Within r²SCAN on HSE06 geometries, Mg on In's site next to a vacancy of In in bixbyite In2O3 [Ia-3] (charge -1, spin 1/2, on the In site with 6 O at a mean 2.18 Å and the In site with 6 O at a mean 2.19 Å, about C1 symmetry, nucleus: Mg with 5 O at 2.05 to 2.15 Å, part of the defect, 2.52 Å from the atom with the most spin) is found to have a ²⁵Mg nuclear quadrupole coupling constant of 7.61 MHz and a ∫(ρ↑ − ρ↓) dV over the atom's Voronoi cell of 0.000 electrons.
Within r²SCAN on HSE06 geometries, Mg on Si's site next to interstitial H in α-quartz SiO2 [P3221] (charge 0, spin 1/2, about C1 symmetry, nucleus: O with 1 Si at 1.61 Å and 1 Mg at 1.89 Å, with the most spin) (remark: in a test radical the isotropic part was over 25% off the all-electron value) is found to have an isotropic part of the ¹⁷O hyperfine tensor of -51.2 MHz and a ¹⁷O dipolar hyperfine coupling T (A∥ = a$_{iso}$ + 2T) of -70.8 MHz.
Within HSE06 ΔSCF on r²SCAN geometries, an O atom (neighbours Ga at 1.85 Å (which has 4 O), Zn at 1.96 Å (4 O), In at 2.04 Å (5 O)) in InGaZnO$_4$ (amorphous, low density, 4.75 g/cm³) (defect-free, quenched sample 4) (remark: not checked against measurements; a learned potential made the glass) is found to have an O 1s binding energy relative to the average for oxygen in the defect-free film of -0.49 eV.
The reaction Al* + 3 HCOOH(g) → Al vacancy holding 3 H + Al(HCOO)3(g) at a top Al atom (originally bonded to 3 O) on a-Al$_2$O$_3$ surface, no adsorbates (1.11 nm² cell) was studied in ωB97M-V//r²SCAN+rVV10 (remark: r2SCAN+rVV10 missed its lab check on which materials etch; one patch of a glass that a learned potential made), where its overall energy of reaction per atom etched equals -2.77 eV.
Within transition-state theory on r²SCAN+rVV10, an individual Mo ad-atom on Mo(110) whose topmost layer has one in four atoms replaced by Si (remark: not checked against measurements; the added element's arrangement is assumed) is found to have a hopping rate per path in the easiest direction at 25 °C of 0.0016 s⁻¹, a hopping rate per path in the easiest direction at 100 °C of 2.0 s⁻¹, a hopping rate per path in the easiest direction at 250 °C of 6500 s⁻¹ and a hopping rate per path in the easiest direction at 400 °C of 580000 s⁻¹.
Within HSE06 on r²SCAN+rVV10 geometries, polar orthorhombic (Pca21) HfO2 with Ti on 6.25% of the cation sites ((001) film at -1% biaxial strain, one quasi-random Hf30Ti2O64 cell, uniform polarization reversal through the tetragonal structure) (remark: not checked against measurements) is found to have a ferroelectric switching barrier of 83.0 meV per formula unit.
The band of the bend of GeH bonded to Ge and two Si (2 modes per cell) at the reacting site after the step PH3(g) → PH2* + H* (at the two atoms of one dimer (bare Ge and bare Ge)) on pristine Si(001)(2×1) (2.4 nm² cell) was studied in r²SCAN+rVV10 (remark: the product may have lower forms), where its min. harmonic freq. in the band equals 548 cm^-1 and its position of the band's highest-lying mode in the harmonic approximation equals 573 cm^-1.
Within r²SCAN+rVV10//rev-vdW-DF2, H loss from adsorbed NH$_3$ to give NH$_2$* and H* on Ru(0001) after preadsorption of 1.3 C5H5 per nm² (1.59 nm² cell) (remark: the same calculation in rev-vdW-DF2 missed its lab check on clean surfaces' barriers) is found to have a reaction barrier measured from the adsorbed reactant of 1.24 eV and an activation barrier for the back reaction starting from separately adsorbed products of 1.57 eV.
The Fe$_{Si}$ defect in 3C-carborundum (in its lowest form at each charge) was studied in DD-r²SCAN (remark: not checked against measurements), where its isotropic elastic dipole in charge state -1 with the Fermi level at the VBM (positive for lattice expansion) equals 7.0 eV.
As on O's site in monoclinic HfO2 [P21/c] (on the O site with 3 Hf neighbours at a mean 2.08 Å, net spin 1 μB at charge 0 and 0 μB at charge -1) was studied in r2SCAN (remark: one charge is never the lowest (negative U)), where its configuration-coordinate difference ΔQ between the q = 0 and q = -1 equilibrium geometries equals 2.33 amu^½ Å and its largest shift in atomic position between the relaxed 0 and -1 charge states equals 0.14 Å.
Within RPBE, grain boundary diffusion of Zn along the Σ7 (321)[$\bar{1}$11] symmetric tilt boundary in fcc Al (remark: the same calculation in r2SCAN missed its lab check) is found to have a ΔE for moving the solute from its most stable bulk Al site to the segregation site (negative = downhill) of -0.18 eV.
Within optB88-vdW//rev-vdW-DF2, CH$_3$CH$_2$CH$_2$CH$_2$(ads) → CH$_3$CH$_2$CHCH$_2$(ads) + H(ads) on the Ir(211) surface (remark: the same calculation in rev-vdW-DF2 missed its lab check) is found to have a reaction barrier measured from the adsorbed reactant of 0.26 eV.